First-principles data

compound & space group & theory & result \\
\hline
Y$_2$Co$_5$Ge$_4$ & Fmmm & r2SCAN & Y 4d electron count per atom (filled states) 2.1; yttrium 4d band centre (filled states only, Fermi level at zero) -2.42 eV; Co 3d electron count per atom (filled states) 7.9; cobalt 3d band centre (filled states only, Fermi level at zero) -2.24 eV; Ge 4s electron count per atom (filled states) 1.4; germanium 4s band centre (filled states only, Fermi level at zero) -9.54 eV \\
Sr$_2$Pt$_4$GeAs$_3$ & P$\bar{4}$m2 & r2SCAN & As 4s electron count per atom (filled states) 1.7; arsenic 4s band centre (filled states only, Fermi level at zero) -11.82 eV; As 4p electron count per atom (filled states) 3.7; arsenic 4p band centre (filled states only, Fermi level at zero) -4.35 eV \\
Ca2Pt4Ge3Bi & P-4m2 & r2SCAN & Pt 5d electron count per atom (filled states) 9.1; platinum 5d band centre (filled states only, Fermi level at zero) -3.68 eV; Ge 4s electron count per atom (filled states) 1.6; germanium 4s band centre (filled states only, Fermi level at zero) -9.11 eV; Ge 4p electron count per atom (filled states) 3.0; germanium 4p band centre (filled states only, Fermi level at zero) -3.90 eV \\
La$_3$Ni$_4$Zn$_4$ & Immm & r2SCAN & La 5d electron count per atom (filled states) 2.7; lanthanum 5d band centre (filled states only, Fermi level at zero) -2.39 eV; La 4f electron count per atom (filled states) 0.2; lanthanum 4f band centre (filled states only, Fermi level at zero) -1.46 eV; Ni 3d electron count per atom (filled states) 9.0; nickel 3d band centre (filled states only, Fermi level at zero) -1.68 eV \\
Ba$_3$Zr$_2$MoO$_9$ & C2/m & r²SCAN+U & Ba 5p electron count per atom (filled states) 5.9; mean energy of the filled barium 5p states measured from the valence band edge -11.96 eV; Zr 4d electron count per atom (filled states) 1.8; mean energy of the filled zirconium 4d states measured from the valence band edge -4.15 eV; Mo 4d electron count per atom (filled states) 3.7; mean energy of the filled molybdenum 4d states measured from the valence band edge -3.73 eV \\
BaSrMg$_2$ & Cm & r2SCAN & Ba 5p electron count per atom (filled states) 6.0; barium 5p band centre (filled states only, Fermi level at zero) -14.32 eV \\
CoSbTe & P2/m & r2SCAN & Co 3d electron count per atom (filled states) 8.0; cobalt 3d band centre (filled states only, Fermi level at zero) -1.95 eV; Sb 5s electron count per atom (filled states) 1.7; antimony 5s band centre (filled states only, Fermi level at zero) -9.46 eV; Sb 5p electron count per atom (filled states) 3.4; antimony 5p band centre (filled states only, Fermi level at zero) -3.27 eV \\
Ta$_2$Ni$_3$Zn & P6$_3$/mmc & r2SCAN & Ta 5d electron count per atom (filled states) 4.2; tantalum 5d band centre (filled states only, Fermi level at zero) -2.46 eV; Ni 3d electron count per atom (filled states) 8.8; nickel 3d band centre (filled states only, Fermi level at zero) -2.39 eV; Zn 3d electron count per atom (filled states) 9.9; zinc 3d band centre (filled states only, Fermi level at zero) -7.49 eV \\
Ba$_2$Ag$_{15}$Sn$_2$ & R$\bar{3}$m & r2SCAN & Ba 5p electron count per atom (filled states) 6.0; barium 5p band centre (filled states only, Fermi level at zero) -13.90 eV; Ag 4d electron count per atom (filled states) 9.9; silver 4d band centre (filled states only, Fermi level at zero) -4.78 eV; Sn 5s electron count per atom (filled states) 1.7; tin 5s band centre (filled states only, Fermi level at zero) -7.14 eV \\
Fe$_2$CoGe & P4/mmm & r2SCAN & Ge 4p electron count per atom (filled states) 3.4; germanium 4p band centre (filled states only, Fermi level at zero) -4.69 eV \\
Y$_2$Pd$_4$CuGa$_3$ & P$\bar{4}$m2 & r2SCAN & Ga 4s electron count per atom (filled states) 1.2; gallium 4s band centre (filled states only, Fermi level at zero) -6.85 eV; Ga 4p electron count per atom (filled states) 2.3; gallium 4p band centre (filled states only, Fermi level at zero) -3.07 eV \\
tetragonal MoTiBa$_2$O$_6$ & I4/mmm, No. 139 & r²SCAN+U & Ba 5p electron count per atom (filled states) 5.9; mean energy of the filled barium 5p states measured from the valence band edge -11.48 eV; Ti 3d electron count per atom (filled states) 2.0; mean energy of the filled titanium 3d states measured from the valence band edge -4.17 eV; Mo 4d electron count per atom (filled states) 3.8; mean energy of the filled molybdenum 4d states measured from the valence band edge -3.84 eV \\
La$_2$RhPt & P2$_1$/m & r2SCAN & Pt 5d electron count per atom (filled states) 8.9; platinum 5d band centre (filled states only, Fermi level at zero) -3.50 eV \\
LiPuRuRh & F$\bar{4}$3m & r2SCAN & Pu 6d electron count per atom (filled states) 2.8; plutonium 6d band centre (filled states only, Fermi level at zero) -3.17 eV; Pu 5f electron count per atom (filled states) 5.3; plutonium 5f band centre (filled states only, Fermi level at zero) -1.28 eV; Ru 4d electron count per atom (filled states) 7.3; ruthenium 4d band centre (filled states only, Fermi level at zero) -2.36 eV \\
SrMn$_2$B$_6$ & Immm & r2SCAN & Mn 3d electron count per atom (filled states) 5.7; manganese 3d band centre (filled states only, Fermi level at zero) -2.77 eV; B 2p electron count per atom (filled states) 2.6; boron 2p band centre (filled states only, Fermi level at zero) -4.62 eV \\
orthorhombic AuK$_3$Te & Cmcm, No. 63 & r²SCAN+rVV10 & K 3p electron count per atom (filled states) 6.0; mean energy of the filled potassium 3p states measured from the valence band edge -13.68 eV; Au 5d electron count per atom (filled states) 9.9; mean energy of the filled gold 5d states measured from the valence band edge -2.27 eV; Te 5s electron count per atom (filled states) 1.8; mean energy of the filled tellurium 5s states measured from the valence band edge -8.95 eV \\
BaRu$_2$BP & I4mm & r2SCAN & Ba 5p electron count per atom (filled states) 6.0; barium 5p band centre (filled states only, Fermi level at zero) -13.78 eV; Ru 4d electron count per atom (filled states) 7.5; ruthenium 4d band centre (filled states only, Fermi level at zero) -2.84 eV; B 2p electron count per atom (filled states) 2.4; boron 2p band centre (filled states only, Fermi level at zero) -3.34 eV \\
TaVIr$_2$ & P4/mmm & r2SCAN & Ta 5d electron count per atom (filled states) 3.9; tantalum 5d band centre (filled states only, Fermi level at zero) -3.35 eV; V 3d electron count per atom (filled states) 3.8; vanadium 3d band centre (filled states only, Fermi level at zero) -2.04 eV; Ir 5d electron count per atom (filled states) 7.9; iridium 5d band centre (filled states only, Fermi level at zero) -3.50 eV \\
TlPb$_2$NpO$_8$ & Cmmm & r2SCAN & Tl 6s electron count per atom (filled states) 0.8; thallium 6s band centre (filled states only, Fermi level at zero) -6.40 eV; Tl 6p electron count per atom (filled states) 0.7; thallium 6p band centre (filled states only, Fermi level at zero) -4.20 eV; Pb 6s electron count per atom (filled states) 1.1; lead 6s band centre (filled states only, Fermi level at zero) -7.75 eV \\
LaAg$_2$F$_6$ & C2/m & r2SCAN & Ag 4d electron count per atom (filled states) 9.6; silver 4d band centre (filled states only, Fermi level at zero) -2.06 eV; La 5d electron count per atom (filled states) 0.9; lanthanum 5d band centre (filled states only, Fermi level at zero) -4.63 eV; La 4f electron count per atom (filled states) 0.2; lanthanum 4f band centre (filled states only, Fermi level at zero) -3.73 eV \\
Hf$_5$Sn$_3$Ge & P6$_3$/mcm & r2SCAN & Hf 5d electron count per atom (filled states) 3.2; hafnium 5d band centre (filled states only, Fermi level at zero) -2.11 eV; Sn 5s electron count per atom (filled states) 1.3; tin 5s band centre (filled states only, Fermi level at zero) -8.06 eV; Sn 5p electron count per atom (filled states) 2.9; tin 5p band centre (filled states only, Fermi level at zero) -3.01 eV \\
Y$_6$CoIn$_2$ & Fm$\bar{3}$m & r2SCAN & Y 4d electron count per atom (filled states) 2.0; yttrium 4d band centre (filled states only, Fermi level at zero) -1.40 eV; Co 3d electron count per atom (filled states) 8.0; cobalt 3d band centre (filled states only, Fermi level at zero) -2.17 eV; In 5s electron count per atom (filled states) 1.2; indium 5s band centre (filled states only, Fermi level at zero) -5.30 eV \\
KCr3Te3 & P63/m & r2SCAN & K 3p electron count per atom (filled states) 6.0; mean energy of the filled potassium 3p states measured from the valence band edge -14.48 eV; Cr 3d electron count per atom (filled states) 5.0; mean energy of the filled chromium 3d states measured from the valence band edge -1.60 eV; Te 5s electron count per atom (filled states) 1.8; mean energy of the filled tellurium 5s states measured from the valence band edge -11.14 eV \\
NbPd5P & P4/mmm & r2SCAN & Nb 4d electron count per atom (filled states) 3.9; niobium 4d band centre (filled states only, Fermi level at zero) -3.44 eV; Pd 4d electron count per atom (filled states) 9.1; palladium 4d band centre (filled states only, Fermi level at zero) -4.00 eV; P 3p electron count per atom (filled states) 3.6; phosphorus 3p band centre (filled states only, Fermi level at zero) -5.46 eV \\
C$_{18}$H$_{14}$Cl$_2$OTi & P$\bar{1}$ & r²SCAN+rVV10 & O 2p electron count per atom (filled states) 4.6; mean energy of the filled oxygen 2p states measured from the valence band edge -4.61 eV; Cl 3p electron count per atom (filled states) 5.4; mean energy of the filled chlorine 3p states measured from the valence band edge -2.61 eV \\
MoPd$_6$Cu & P4/mmm & r2SCAN & Mo 4d electron count per atom (filled states) 5.0; molybdenum 4d band centre (filled states only, Fermi level at zero) -3.18 eV; Pd 4d electron count per atom (filled states) 9.3; palladium 4d band centre (filled states only, Fermi level at zero) -3.03 eV; Cu 3d electron count per atom (filled states) 9.8; copper 3d band centre (filled states only, Fermi level at zero) -1.89 eV \\
Cu$_{15}$Al$_4$Sn & P4/mmm & r2SCAN & Sn 5p electron count per atom (filled states) 3.3; tin 5p band centre (filled states only, Fermi level at zero) -4.25 eV \\
CuAuGe & P4/nmm & r2SCAN & Ge 4p electron count per atom (filled states) 3.0; germanium 4p band centre (filled states only, Fermi level at zero) -3.86 eV \\
Ba$_4$GeP & I4$_1$/amd & r2SCAN & P 3p electron count per atom (filled states) 4.9; phosphorus 3p band centre (filled states only, Fermi level at zero) -2.28 eV \\
GdScO$_2$ & R$\bar{3}$m & r2SCAN & Gd 5d electron count per atom (filled states) 1.3; mean energy of the filled gadolinium 5d states measured from the valence band edge -5.19 eV; Gd 4f electron count per atom (filled states) 7.1; mean energy of the filled gadolinium 4f states measured from the valence band edge -5.28 eV; Sc 3d electron count per atom (filled states) 1.5; mean energy of the filled scandium 3d states measured from the valence band edge -2.40 eV \\
TaNb$_3$(PO$_4$)$_6$ & R3 & r2SCAN & O 2p electron count per atom (filled states) 4.8; mean energy of the filled oxygen 2p states measured from the valence band edge -6.34 eV \\
Ta$_5$Se$_8$ & C2/m & r2SCAN & Ta 5d electron count per atom (filled states) 3.9; tantalum 5d band centre (filled states only, Fermi level at zero) -3.16 eV; Se 4p electron count per atom (filled states) 4.4; selenium 4p band centre (filled states only, Fermi level at zero) -4.05 eV \\